Simulation summary

| Formula | Symmetry | Functional | r2SCAN square-wire resistivity ρ (w = 8 nm, T = 300 K) [μΩ-cm] |
|---|---|---|---|
| ZrCuSi | P4/nmm | r²SCAN | 32.5 |
| SrCaPd4 | F-43m | r²SCAN | 51.6 |
| YPd2In | Fm-3m | r²SCAN | 32.2 |
| Pd3HgTl2 | P6/mmm | r²SCAN | 17.2 |
| K3Pd4Au11 | P6/mmm | r²SCAN | 34.2 |
| ScIrSb | F-43m | r²SCAN | 43.8 |
| LiCa4Rh3H12 | Im-3m | r²SCAN | 13.6 |
| YThP2 | R-3m | r²SCAN | 36.1 |
| KCu10Se2 | P4/mmm | r²SCAN | 29.9 |
| BaCa3Hg4 | P4/mmm | r²SCAN | 25.4 |
| LuPd2Si2 | I4/mmm | r²SCAN | 16.6 |
| Ba2Tl3Sn | P3m1 | r²SCAN | 171.9 |
| La3MgN | Pm-3m | r²SCAN | 56.6 |
| LaBr | P6_3/mmc | r²SCAN | 29.4 |
| Ni2TiIn | Fm-3m | r²SCAN | 63.8 |
| LiYCu2Ga2 | Cmmm | r²SCAN | 25.3 |